DFT results

crystal	system	theory	H-Si internuclear distance across the new bond in the optimized product structure [Å]
Cl-terminated Si(001)-(2×1) with rebonded SB steps	reaction H2(g) + Cl* → H* + HCl(g) (exchange with a surface group; the two bonds swap partners) at a surface Si atom that is rebonded to a step, 4.73 nm² supercell	r²SCAN+rVV10	1.49